{"compound": "InAlW2O8", "space_group": "P-3m1", "method": "AM05", "formation energy per atom [eV/atom]": -2.15}
{"compound": "AlB2N3", "space_group": "Cm", "method": "r2SCAN+rVV10", "cell volume per atom [Å3/atom]": 9.1}
{"compound": "Cu2Ga4AsPSe4", "space_group": "C222", "method": "HSE06", "theoretical lowest direct band-gap energy E_dir [eV]": 1.100}
{"compound": "Cd3MnS3Se", "space_group": "Amm2", "method": "PBEsol+SOC", "largest on-site spin moment [μ_B]": 4.255, "largest absolute orbital contribution to an atom's magnetic moment [μ_B]": 0.003}
{"compound": "WRuNiSi3", "space_group": "R3m", "method": "r2SCAN", "lattice parameter along the a axis [Å]": 3.900, "length of lattice vector c [Å]": 20.05, "mass per unit volume [g/cm3]": 8.067, "average nearest-neighbour interatomic distance [Å]": 2.409}
{"compound": "Ni3Ga", "space_group": "I4/mmm", "system": "+0.75% axial strain in the [110] direction", "method": "HISS", "DOS near EF (about ±0.2 eV) [states/eV per atom]": 0.384, "average electron speed at the Fermi level [10⁵ m/s]": 5.649, "strain energy [meV atom⁻¹]": 0.265, "uniaxial stress (+ tensile, − compressive) [GPa]": 0.842}
{"compound": "LuNbS4", "space_group": "C2/c", "method": "r2SCAN", "conduction-band effective mass [m₀]": 0.40}
{"compound": "SO2", "space_group": "Fm-3m", "method": "r2SCAN+D3(BJ)", "remark": "doubtful: the gap is so narrow that the bands may be crossed or inverted", "theoretical band gap [eV]": 0.06}